Simulation summary

Crystal	Symmetry	System	Theory	Result
Ba2Ca2SiGeS8	Pm, #6	-	hybrid DFT (HSE06)	mean atomic volume 25.4 Å³/atom
Sr2Ca2Ru4SiGe3	I4mm, #107	+2.4% isotropic strain within the (001) plane	DFT (r2SCAN)	a 6.277 Å; lattice parameter c 13.53 Å; mass density 5.643 g/cm³; average nearest-neighbor distance 2.656 Å; minimum first-shell distance around Ca 2.987 Å; longest Ca–neighbour distance in the first coordination sphere 3.558 Å
MgAcSiBr	R-3m, #166	at the lattice parameters of MgAcGeBr	SevenNet-0+D3(BJ) (machine-learned potential)	lowest optical phonon frequency at Γ (imaginary shown as negative) 36.67 1/cm
BaNa2La	P4/mmm	on the lattice of BaCa2La	DFT (r2SCAN)	ab-plane ρ × λ 14.29 10⁻¹⁶ Ω m²; ρλ along the c-axis 30.98 10⁻¹⁶ Ω m²